First-principles data

the reaction CH3CH(CH3)OH* → CH3C(CH3)OH* + H* on Ru(0001) precovered with 1.3 cod per nm², 1.59 nm² cell, cod: 1,5-cyclooctadiene
functional: harmonic transition-state theory on rev-vdW-DF2
remark: this method missed its lab check on clean surfaces' barriers; any barrier to entering the layer is left out; may be too fast, as any rise to the separated fragments isn't counted
base-10 logarithm of the reaction probability per incident gas molecule at 300 °C, if not blocked by the layer: -3.8

amorphous indium gallium oxide with an atomic In:Ga ratio of 2:1, In atom (bonded to 7 O; 3.99 Å from the defect) at interstitial H (charge -1; as H on metal; nearest metals In at 1.8 Å, In at 1.8 Å, Ga at 3.0 Å, Ga at 3.1 Å and In at 3.3 Å)
functional: HSE06 on r2SCAN geometries
remark: such values missed their lab check, which had only other elements; a learned potential made the glass; usually not the lowest form at this charge
QCC C_Q for In-115: -154 MHz

reaction CoCp2(g) + Si2H6(g) → CoSi2(s) + 5 C2H2(g) + 3 H2(g)
functional: r2SCAN+rVV10//rev-vdW-DF2
remark: this method missed its lab check, putting depositions too far uphill
reaction energy from total electronic energies: 9.00 eV
free energy change of the reaction at 200 °C, 1 bar of each gas: 4.40 eV
free energy change of the reaction at 300 °C, 1 bar of each gas: 3.55 eV
free energy change of the reaction at 400 °C, 1 bar of each gas: 2.69 eV

reaction TaHCp2* → TaCp2* + H* on N-terminated ε-TaN(10-11)
functional: rev-vdW-DF2
Ta-H separation at the saddle point for the dissociating bond: 2.59 Å
absolute value of the transition-state imaginary frequency, frozen slab: 486 cm⁻¹
net charge on the adsorbate at the saddle point (Bader partitioning): -0.90 e
ZPE(TS) − ZPE(reactant state): -0.09 eV

amorphous indium gallium oxide with an atomic In:Ga ratio of 1:2, Ga atom (bonded to 4 O at 1.79 to 1.92 Å), defect-free, quenched sample 4
functional: r2SCAN
remark: such values missed their lab check; a learned potential made the glass
quadrupole interaction constant C_Q of the ⁷¹Ga nucleus: -24.2 MHz
electric field gradient asymmetry parameter: 0.54

titanium silicide TiSi (Pnma), randomly distributed C interstitials, 6.2 per 100 lattice sites, atoms at rest, averaged over directions
functional: r2SCAN + Kubo-Greenwood on PBEsol geometries
remark: not checked against measurements; may be somewhat high, as the method gives the perfect crystal a resistivity too; the host has few or slow carriers, so it may be off severalfold; the interstitials may not be on their most stable site
electrical resistivity in the T → 0 limit: 133 micro-ohm cm
ratio of residual resistivity ρ_0 to defect content: 21 μΩ cm per % of sites

melt-quenched amorphous InGaZnO4 (quench rate 3 K/ps), hydroxyl's O at interstitial H (charge -1; with two electrons trapped on metals)
functional: LAK ΔSCF on r2SCAN geometries
remark: a learned potential made the glass; without the cell's charged background, about 0.2 eV higher per unit of positive charge; some sites may ionize in a larger cell; some sites aren't minima in HSE06; most sites include a lasting rearrangement of the glass; most sites are probably less stable than at charge +1
site-averaged oxygen 1s core-electron binding energy shift (ΔCEBE) for the 4 sites bonded to 1 indium and 1 zinc atoms, relative to the oxygen mean in the defect-free film: 0.41 eV

Si (P63/mmc), hexagonal-diamond structure, in shear on (0001) along [2-1-10], other stresses relaxed
functional: RPBE
Cauchy shear stress at 1.4% shear strain: 0.69 GPa
Cauchy shear stress at 3.5% shear strain: 1.73 GPa
Cauchy shear stress at 7% shear strain: 3.42 GPa
Cauchy shear stress at 10.5% shear strain: 5.05 GPa
Cauchy shear stress at 14% shear strain: 6.54 GPa
Cauchy shear stress at 17.5% shear strain: 7.76 GPa